## half-Heusler AsHfRh (No. 216)
r2SCAN+SOC results
energy of formation: -1.07 eV per atom

## Cd5S4Se2Zn (No. 25)
vdW-DF results
energy of formation: -0.82 eV per atom